Computed values

4H-carborundum (P6_3mc), Cl-on-C substitution, 4H polytype, hexagonal (h) C site, neutral, 1 unpaired electron, 1e20 defects/cm³, 300 K, relaxation-time approximation by r²SCAN + T-matrix and Boltzmann transport (remark: this method missed its lab check; leaves out scattering by the defect's spin or reorientation) → ν at 50% cumulative κ_L 2.7 THz, phonon MFP Λ at κ_cum/κ_L = 50% 1600 nm